Simulation summary

MnFe2Co (space group Pmmm) / PBE / theoretical band gap 0.00 eV
InS, nanosheet, 2L, θ = 180°, S atop In / HSE06@PBE / theoretical band gap 2.17 eV